Task: estimate the RPBE ΔSCF on r2SCAN+rVV10 geometries result for a surface Ru atom (bonded to 9 Ru, and to O and C of the adsorbate; level with the adsorbate-free surface's top heavy atom; one of 4 alike) beside intact adsorbed dicobalt hexacarbonyl tert-butylacetylene on bare Ru(0001) (coverage 0.63 per nm²) (remark: its lab check passed, but had no case like this; partly dissociated, with a bond stretched by over 18%).
Answer: Ru 3d5/2 BE (vs. EF, one-point calibration to experiment) 279.88 eV and XPS chemical shift of Ru 3d5/2 from the substrate component -0.11 eV

Q: What does PBEsol on rescaled r2SCAN geometries give for B migration by the interstitial mechanism in NiSi in Pnma (remark: not checked against measurements; one hop wasn't confirmed by a DFT saddle, so a barrier may be higher)?
A: The migration energy Em within the (001) plane excluding ZPE is 1.18 eV and the diffusion barrier in the (001) plane with r2SCAN zero-point correction is 1.16 eV.

Q: What does DFT-HSE06 give for Cu_Si in sinoite (disilicon dinitride oxide) (total magnetic moment 2 μB for q = -1 and 1 μB for q = -2)?
A: The (−1/−2) charge transition level above the VBM is 2.59 eV and the (−1/−2) charge transition level below the CBM is 4.01 eV.

Q: What does rev-vdW-DF2 give for the reaction Al(CH3CH(CH2)CH3)2(Cp)* → Al(CH3CH(CH2)CH3)2* + (Cp)* on Al/Cu-terminated η2-CuAl(001) (axes b < c < a) (remark: this method missed its lab check; an adsorbate's ring lies on the surface, and has nearly left its metal)?
A: The activation energy from the adsorbed reactant is 0.29 eV.

Task: estimate the r2SCAN+rVV10 on r2SCAN geometries result for one impact of a neutral 25 eV Ar atom on Al(111) without adsorbates (incidence: normal, aim offset: 0.1 Å from the highest Al, impact parameters: 0.10 Å (Al, top) and 1.54 Å (Al, 2.5 Å below top), slab: 0 K, frame: max. force on projectile) (remark: not checked against measurements; one trajectory, not a mean).
Answer: potential energy change ΔE_pot from the resting slab and far-off projectile 11.35 eV

Task: estimate the DFT-r2SCAN result for Au migration by the vacancy mechanism in RuTi in Pm-3m (on Ru's site, paired with a vacancy of Ru) (remark: not checked against measurements; an upper bound; activation energies built on it missed their lab check).
Answer: Em (3D) 4.18 eV and peak energy of the highest impurity–vacancy exchange step, measured from the most strongly bound impurity–vacancy pair 4.07 eV

Task: estimate the r2SCAN+rVV10 result for a SnSSe (Se-Sn-S from the bottom) on PtSe2 bilayer with the PtSe2 layer on AbC and the SnSSe layer on BcA sites (atomic planes listed from the bottom, A/B/C for anions, layers strained to share one in-plane unit cell) (remark: not checked against measurements).
Answer: valence band maximum with respect to the top-side vacuum level, at 0.31 of the Γ→K distance -6.155 eV, fraction of the VBM state localized on layer 1 from the bottom 84 %, fraction of the VBM state localized on layer 2 from the bottom 16 %, conduction band edge at M with respect to the vacuum level above the slab -5.342 eV, contribution of layer 1 from the bottom to the conduction band minimum 3 % and contribution of layer 2 from the bottom to the conduction band minimum 97 %

Q: What does rev-vdW-DF2 give for the Si2Cl6 adsorbate on the silicon-terminated (111) face of C54-structured TiSi2 already covered by 8.8 additional silicon atoms per square nanometer (surface cell area 1.36 nm²)?
A: The net atoms-in-molecules (AIM) charge of the adsorbate is -0.09 e, the change in surface work function after adsorption is 0.03 eV and the highest unscaled harmonic adsorbate frequency ω_max is 577 1/cm.

Q: What does DLPNO-CCSD(T)/CBS//B3LYP-D4 plus ωB97M-V/SMD solvation give for aqueous-phase scission of the silicon–nitrogen bond in SiF3-N(CH3)2 (a molecular model for SiCN) by HF (associative pathway, 3 additional explicit waters, etchant concentration 1 mol/L) (remark: this method missed its lab check; in ωB97M-V/SMD it lies below a neighboring minimum, so is no barrier from that side)?
A: The ΔG‡ of TS2 (2 H transfers) measured from the separated reactants at 25 °C is 17.8 kJ/mol.

Q: What does rev-vdW-DF2 give for the band of the Si-N stretch of NH2 bonded to Hf and Si (mixed with the motion of the slab's own bonds; symmetric Si-N stretch of N bonded to Hf and two Si; 5 modes per cell) at the reacting site after the step N-HfCl2(NH2)* + NH3 → N-HfCl(NH2)2* + HCl (earlier: HfCl4 binds at N-H and loses Cl as HCl, then NH3 replaces the grafted group's Cl with NH2, releasing HCl) on β-Si3N4(0001) with NH2 and NH coverages of 6.0 and 6.0 nm⁻² (cell area 1.5 nm²) (remark: not checked against measurements; the product may have lower forms; less sure, as it couples to atoms that were held)?
A: The infrared band strength per cell for out-of-plane polarisation is 83 km/mol.

Task: estimate the r2SCAN+rVV10 result for the band of the antisymmetric Mo-Cl stretch of Cl bonded to Mo (2 modes per cell) at the reacting site before the step O-MoCl4* + H2O → O-MoCl3(OH)* + HCl (earlier: MoCl5 binds at O-H and loses Cl as HCl) on surface-hydroxylated α-Al2O3(0001) with bridge-bonded OH at an areal density of 15.3 nm⁻² (cell area 1.4 nm²).
Answer: avg. bond length (stretching bonds) 2.329 Å and interatomic force constant along the bond axis, from the Cartesian Hessian 10.0 eV/Å²

Task: estimate the DFT-HSE06 result for a vacancy on the Si site with added H near the Si3N4/Si(001) interface (z = 3.8 Å into Si, with z = 0 at interface 1) (remark: one site in one model).
Answer: net spin magnetic moment in charge state -2 1 Bohr magnetons, shortest bond distance from the H atom, to a neighbouring Si, charge state -2 1.481 Å, IAO charge of the H atom, charge state -2 -0.07 e and peak single-atom spin from Hirshfeld population analysis, on Si, in the -2 charge state 0.25 Bohr magnetons

Task: estimate the DFT-r2SCAN result for Mg on C's site next to interstitial H in C in Fd-3m (net spin 2 μB at charge +1 and 1 μB at charge 0).
Answer: mass-weighted lattice relaxation ΔQ between the +1 and 0 charge states 0.68 amu^½ Å and largest single-atom relaxation between charge states +1 and 0 0.34 Å

Q: What does a mean-field microkinetic model on RPBE//rev-vdW-DF2 (worse than guessing on published processes) give for thermal ALD of Mo on Mo(111) from MoO2(acac)2, then O3, then H2 (doses: 10 Pa for 2 s then 100 Pa for 10 s then 100 Pa for 10 s, with 5 s purges, acac: acetylacetonate) (remark: this model missed its lab check; the precursor already loosens a ligand as it lands; the model has no sink for the precursor's carbon, so any that stays limits growth; a real surface may go on oxidising; saturation is unsure, as dense layers rebuild the surface; no growth of Mo, with solid Mo4O11 favoured; that may be false, as this functional puts deposition too far uphill)?
A: The net Mo gain per ALD cycle at a substrate temperature of 100 °C is 0.00 atoms/nm² and the net Mo gain per ALD cycle at a substrate temperature of 200 °C is 0.00 atoms/nm².

Task: estimate the HSE06 on r2SCAN geometries result for an In atom (with a share of the trapped electrons; neighbours O at 2.18, 2.21, 2.22 and 2.35 Å; nearest metal Zn at 2.65 Å; 1.7 Å from the defect) at an O vacancy (charge 0; the missing O was bonded to 2 In and 2 Zn; nearest metals In at 1.7 Å, Zn at 2.1 Å, Zn at 2.4 Å, In at 2.6 Å and Zn at 3.2 Å) in amorphous oxide of In and Zn in the atomic ratio 1:2 (remark: such values missed their lab check, which had only other elements; a learned potential made the glass; it may ionize in a larger cell).
Answer: ¹¹⁵In NQCC (C_Q) -132 MHz and EFG tensor asymmetry 0.65

Q: What does PBEsol ΔSCF on r2SCAN+rVV10 geometries give for a surface As atom (bonded to 3 Ga, and to Ti of the adsorbate; 0.4 Å below the adsorbate-free surface's top heavy atom) beside intact adsorbed TiCl4 on pristine GaAs (110) facet (coverage 0.74 × 10¹⁴ cm⁻²) (remark: its lab check passed, but had no case like this)?
A: The XPS chemical shift of As 3d5/2 from the substrate component is 0.13 eV.

Task: estimate the DFT-r2SCAN result for C on O's site with added H near the interface of amorphous Al2O3 on amorphous InGaZn4O7 (1.9 Å into the amorphous InGaZn4O7 from interface 1) (remark: one site in one model; includes a wider rearrangement of the stack; an unsure charge correction; the passivant doesn't stay bonded at the defect; not checked against measurements).
Answer: binding energy relative to interstitial H 6.9 Å into amorphous InGaZn4O7, bound positive, Fermi level at the amorphous InGaZn4O7 valence band edge -0.84 eV, binding energy relative to interstitial H 6.9 Å into amorphous InGaZn4O7, bound positive, midgap Fermi level of amorphous InGaZn4O7 -0.84 eV and binding energy (positive if bound) relative to interstitial H 6.9 Å into the amorphous InGaZn4O7, Fermi level at the CBM of amorphous InGaZn4O7 -0.84 eV

Q: What does r2SCAN+rVV10 give for freestanding 1T-HfS2 monolayer with one Ag adatom (remark: depends on the cell's size; not checked against measurements)?
A: The binding energy of the free neutral atom to the sheet (positive if bound) is 1.48 eV.

Task: estimate the RPBE result for an isolated Mo adatom on Ti(0001) under 3% biaxial tensile strain (remark: the same calculation in r2SCAN+rVV10 missed its lab check on metal adatoms; functionals disagree on its spin).
Answer: adsorption energy referenced to the isolated gas-phase atom (negative if bound) -4.148 eV

Task: estimate the HISS result for an N dangling bond bonded to two Si, close to the interface of Si3N4 on polar Al0.25Ga0.75N faces (4.8 Å into the amorphous Si3N4 from interface 2, the N face, (000-1), of Al0.25Ga0.75N against Si3N4, total charge 0, reaction: N-H + H′2 → N-H′ + HH′) (remark: one path at one site in one model; more than one step, with one saddle converged; HSE06 and r2SCAN have different tops; not checked against measurements).
Answer: ETS − EIS 1.05 eV and Ea,rev 1.05 eV

Task: estimate the r2SCAN on HSE06 geometries result for interstitial vanadium in germanium-I (at the experimental lattice, charge +1, S = 2, approximate Td symmetry) (remark: a mean over unlike nuclei or directions).
Answer: sum of Ge atomic spin populations 1.05 electrons and sum of V atomic spin populations 2.95 electrons

Task: estimate the DD-PBE0 result for an O vacancy in amorphous In-Sn oxide (In:Sn = 9:1) (mean over sites) (remark: a learned potential made the glass; leaves out levels buried in the valence band, so may be too shallow; some of its traps are shallow in r2SCAN, and may ionise in a larger cell).
Answer: EKS − E_CBM for the filled defect level, q = 0 -1.23 eV

Task: estimate the optB88-vdW on rev-vdW-DF2 geometries result for an ordered monolayer of the thiol C2H6S (R-SH → RS* + ½ H2, R = ethyl) on clean Ir(111) single-crystal surface (5.24 molecules/nm², 1 per cell) (remark: this kind of calculation missed its lab check; such changes were mostly too negative; noisy by about 0.05 eV).
Answer: work-function modification Δϕ due to the coating -2.21 eV

Task: estimate the DFT-r2SCAN result for an O atom (bonded to 1 In and 2 Ga; 2.20 Å from the defect) at interstitial H (charge +1; as a hydroxyl; nearest metals Ga at 2.5 Å, In at 2.7 Å, Ga at 2.9 Å, In at 3.1 Å and Zn at 3.1 Å) in amorphous InGaZnO4 generated with a cooling rate of 3 K/ps (remark: such values missed their lab check; a learned potential made the glass; the sign means little, as η is near 1).
Answer: ¹⁷O NMR quadrupolar coupling parameter C_Q 3.64 MHz and EFG tensor asymmetry 1

Q: What does DFT-HSE06 give for Sb_Hf in hafnon (hafnium silicate) (total magnetic moment 0 μB for q = -3 and 1 μB for q = -4) (remark: one charge is never the lowest (negative U))?
A: The mass-weighted lattice relaxation ΔQ between the -3 and -4 charge states is 3.79 amu^½ Å and the largest single-atom relaxation between charge states -3 and -4 is 0.28 Å.

Task: estimate the DFT-HSE06 result for a C_Si-V_Si pair in 4H-silicon carbide in P6_3mc, No. 186 (hexagonal–hexagonal Si site pair, spin magnetic moment per defect of 1 μB at charge +1 and 0 μB at charge 0) (remark: the same atoms are lower as another defect; may be a broken-symmetry spin state; the spin is unsure; the carrier changes its orbital on the way; such barriers missed their lab check, and real ones can be far lower).
Answer: classical thermal barrier for hole capture from the 1D configuration-coordinate model, starting charge state 0 0.00 eV

Q: What does PBE0-D3(BJ)//ωB97X-D3(BJ) give for the gas-phase dissociative electron attachment e⁻ + VCpF → VF⁻ + Cp (remark: not checked against measurements)?
A: The minimum energy thermochemically required for the reaction at 0 K is 3.75 eV.

Q: What does a collision-limit estimate on r2SCAN-D4//PBE0-D3(BJ) give for the gas-phase reaction InMe2(CF3) → InMe(CF3) + Me (remark: not checked against measurements)?
A: The log10 of an upper bound on the high-pressure rate constant in s⁻¹ at 200 °C is -8.4, the log10 of an upper bound on the high-pressure rate constant in s⁻¹ at 300 °C is -3.7 and the log10 of an upper bound on the high-pressure rate constant in s⁻¹ at 400 °C is -0.5.

Task: estimate the RPBE at r2SCAN's lattice result for a C_O-C_O pair in ordered Hf0.5Zr0.5O2 in Pc, No. 7 (polar orthorhombic phase, Hf and Zr in alternate (001) planes, charge +4, at a 4-fold site of O, C1 symmetry, local vibrational mode: the 3rd highest of 4) (remark: its lab check passed, but had no case like this; the structure may be metastable in r2SCAN).
Answer: harmonic vibrational frequency 918 1/cm

Task: estimate the DFT-r2SCAN result for Zn at the Cu(111)/Al-terminated wurtzite AlN(0001) coincidence interface (interfacial solute density of one atom per 0.72 nm², 13:9 surface cells in coincidence at 13.9°, AlN side strained by -2.2% and -2.2%) (remark: not checked against measurements; an idealized interface, with no sites tried inside the AlN; the conductor would break within itself first; includes a transfer of charge that parted faces wouldn't have).
Answer: E_seg^FS, solute from a bulk substitutional site in Cu to the AlN fracture surface (negative = binding) 0.35 eV

Task: estimate the r2SCAN on r2SCAN+rVV10 geometries result for 2H-phase MoSe2 (P63/mmc) with 1.56% P-for-Se substitution (dopant concentration 5.0×10²⁰ cm⁻³) (bulk layered material, ordered neutral dopants, lattice constants fixed at pristine r2SCAN+rVV10 values, SOC neglected) (remark: not checked against measurements).
Answer: Ev(minority spin) − Ev(majority spin) 0.017 eV

Q: What does PBE0-D3(BJ)//ωB97X-D3(BJ) give for the exchange reaction SiF4(g) + BBr3(g) → SiBrF3(g) + BBr2F(g) (remark: not checked against measurements)?
A: The molar reaction enthalpy ΔrH at T = 298 K is -6.1 kJ/mol.